Simulation summary

r²SCAN ΔSCF on r²SCAN+rVV10 geometries predicts that a C atom (in C7H9O2Si; bonded to 3 H and O) of the adsorbed product of the step O-SiPh(OMe)2* + H2O → O-SiPh(OH)(OMe)* + MeOH (earlier: SiPh(OMe)3 binds at O-H and loses OMe as MeOH) on α-cristobalite SiO2 (101) with silanol number αOH = 4.9 nm⁻² (single silanols) (coverage 0.61 per nm²) (remark: not checked against measurements; the product may have lower forms) has a core-level C 1s binding-energy shift (relative to C bonded to 3 H and O in gaseous SiPh(OMe)3) of -0.18 eV, an initial-state part of the C 1s shift (relative to C bonded to 3 H and O in gaseous SiPh(OMe)3) of 0.48 eV and a final-state (screening) part of the C 1s shift (relative to C bonded to 3 H and O in gaseous SiPh(OMe)3) of -0.66 eV.
HSE06 on r²SCAN geometries predicts that an O atom (bonded to 1 Ga and 3 Zn; 3.41 Å from the defect) at an O vacancy (charge +2; the missing O was bonded to 1 In, 1 Ga and 1 Zn; nearest metals In at 2.3 Å, Zn at 2.4 Å, Ga at 2.8 Å, In at 3.1 Å and Ga at 3.4 Å) in amorphous InGaZnO4 of low density (5.24 g/cm³) (remark: such values missed their lab check; a learned potential made the glass) has a C_Q(¹⁷O) of 2.27 MHz.